First-principles data

When Cr substituting for Pt in A15 Nb3Pt (Pm-3n) (1 in 8) is calculated with r2SCAN+rVV10, the electronic DOS in a window of about ±0.4 eV centered on the Fermi energy is 0.921 states/eV per atom.

When a (10-10)-oriented surface of RhPt2Zn (No. 166) (7.9 Å thick) is calculated with HSE06 hybrid DFT, the computed E_gap is 0.00 eV.

We ran DFT-LDA on Mn2ZnC (No. 160) and found that its magnetic moment per atom is 0.78 μB per atom.

We ran DFT (PBEsol) on a (101)-oriented surface of EuFe2P2 (No. 139) (10.6 Å thick) and found that its surface energy per unit area is 2.02 J/m2.

When S_Te in Nb3Te2 (No. 139) (site fraction 1/10) is calculated with rev-vdW-DF2, the energy of substitution is -1.13 eV.

We ran HSE06 hybrid DFT on a slab model of the (001) surface of Mg2YNi (film thickness ~12 Å, plane indexed on the ordered lattice, Cd replacing the outermost Mg atoms) and found that its electronic DOS in a window of about ±0.2 eV centered on the Fermi energy is 0.404 states/eV per atom.

When a (101)-oriented surface of ScMn2Ga4 (No. 139) (11.9 Å thick) is calculated with r2SCAN meta-GGA, the mean distance to the closest neighbouring atom is 2.594 Å, the distance between the top and bottom atomic planes of the slab is 10.75 Å and the separation of the closest pair of atoms is 2.466 Å.

We ran DFT-LDA on the (100) surface of Nb2Mo (I4/mmm) (8.0 Å film) (remark: doubtful: it includes the strain energy of another functional's geometry) and found that its surface energy per unit area is 3.15 J/m2.

When a (100)-oriented surface of LaRu2GeN (No. 63) (7.9 Å thick) is calculated with r2SCAN meta-GGA, the work function φ is 3.71 eV.

When V_Ge^× in a sheet of PdGeSe4 (36-atom simulation cell, with respect to the elemental phases) is calculated with SevenNet-0 (machine-learned potential), the E_f is 0.94 eV.

When Zr3Ti3GaSb2 (No. 189) is calculated with rSCAN (remark: doubtful: the cell isn't fully relaxed), the atomic volume is 19.9 Å^3/atom.

When V_Co^× (site 1 of 4) in TaNb3Co8 (No. 156) (36-atom simulation cell, with respect to the elemental phases) is calculated with r2SCAN meta-GGA, the E_f is 2.16 eV.

We ran BLYP on the (11-20) surface of Mg4Au3Cu (R-3m) (11.4 Å film) and found that its electronic DOS in a window of about ±0.2 eV centered on the Fermi energy is 0.330 states/eV per atom.

When a slab model of the (001) surface of Hf2Zn3 (≈8 Å thick, Zn → Hg substitution at the outermost Zn sites) is calculated with HISS, the work function φ is 4.85 eV.

When Zr6CN5 (No. 12) is calculated with r2SCAN meta-GGA, the electronic DOS in a window of about ±0.4 eV centered on the Fermi energy is 0.276 states/eV per atom.

When a neutral Cu-on-Sn antisite (site 2 of 3) in Ni3Au2CuSn6 (P-3m1) (36-atom cell) is calculated with DFT (PBEsol), the electronic DOS in a window of about ±0.4 eV centered on the Fermi energy is 0.455 states/eV per atom.

We ran DFT (PBEsol) on a (010)-oriented surface of Ba2AuN2 (No. 15) (8.5 Å thick) and found that its work function φ is 1.99 eV.

When a (100)-oriented surface of HfTi2C (No. 65) (6.9 Å thick) is calculated with mBEEF, the work function φ is 4.09 eV.

When a (100)-oriented surface of Hg5Se2Te3 (No. 119) (4.5 Å thick) is calculated with r2SCAN meta-GGA, the ionization potential (IP) is 5.29 eV.

We ran r2SCAN meta-GGA on a slab model of the (110) surface of Zr2MnRh (thickness t ≈ 11 Å) and found that its magnetic moment per atom is 0.45 μB per atom.

We ran MACE-MPA-0 (machine-learned potential) on In_Ga in Ca2GaAl (No. 63) (site fraction 1/8) and found that its energy of substitution is 0.27 eV.

We ran PET-MAD-S 1.6 (machine-learned potential) on Sr2PdGa3 (No. 187) and found that its bulk modulus B is 52 GPa.

We ran EAM (force field) on PtNiAl2 (Fm-3m) (remark: without LO-TO splitting) and found that its ω_max(Γ) is 258 cm^-1.

We ran DFT-LDA on Si_Ni^× in Hf4NiSi (No. 124) (24-atom simulation cell) and found that its electronic DOS in a window of about ±0.4 eV centered on the Fermi energy is 0.888 states/eV per atom.

We ran r2SCAN meta-GGA on In3GaAl2P6 (No. 6) and found that its length of lattice vector a is 5.680 Å, its b lattice parameter is 4.009 Å and its length of lattice vector c is 12.05 Å.

We ran DFT-LDA on ScZnIn (No. 189) (remark: doubtful: it includes the strain energy of another functional's geometry) and found that its formation enthalpy is -0.35 eV per atom.

We ran r2SCAN+rVV10 on the (100) surface of InGa4As2Sb3 (I-4m2) (6.4 Å film) (remark: doubtful) and found that its work function φ is 4.67 eV.

We ran HSE06 hybrid DFT on Mn_Ag (site 1 of 2) in BeAg2SiSe4 (No. 82) (10% Mn doping) (remark: doubtful: the moment doesn't fit the electron count, so bands are partly filled on this k-mesh) and found that its computed widest band gap in the vicinity of the Fermi level is 2.366 eV, its computed HOMO-LUMO gap is 0.000 eV, its total spin moment per cell is 4.25 μB and its highest spin moment of any atom is 4.232 μB.

When FeCo4 (No. 166) is calculated with DFT (PBEsol), the magnetic moment per atom is 1.93 μB per atom. In the lab, Fe0.2Co0.8 (alloy) shows a saturation moment per atom of 1.95 μB.

When I substituting for Te in NpTe (Fm-3m) (1 in 16) is calculated with r2SCAN meta-GGA (remark: doubtful: it includes the strain energy of another functional's geometry), the energy of substitution is 0.62 eV.

When a neutral H interstitial in D019 Mg3Y (P63/mmc) (24-atom cell) is calculated with HSE06 hybrid DFT, the electronic DOS in a window of about ±0.4 eV centered on the Fermi energy is 0.560 states/eV per atom.

We ran r2SCAN meta-GGA on a (11-20)-oriented surface of BaReF6 (No. 166) (7.5 Å thick) and found that its computed E_gap is 2.58 eV.